Simulation summary

Crystal; Case; Functional; Remark; Ti 2p3/2 initial-state shift vs. Ti bound to 4 Cl in TiCl4(g) [eV]
clean (110)-oriented InAs surface; "Ti atom (in Cl3Ti; bonded to 3 Cl, and to As of the surface) of the adsorbed product of the step TiCl4 → TiCl3* + Cl*, adsorption density 0.64 nm⁻²"; r2SCAN ΔSCF on r2SCAN+rVV10 geometries; "not checked against measurements; the product may have lower forms; less sure for a transition metal in a compound"; -0.68